Computed values

Q: What does PBEsol+D3 give for Ga2Al2AsP3 in No. 6 (remark: doubtful: it includes the strain energy of another functional's geometry)?
A: The formation energy referenced to the Pmn21 phases of GaAlAs2 and GaAlP2 is 2.496 meV atom⁻¹.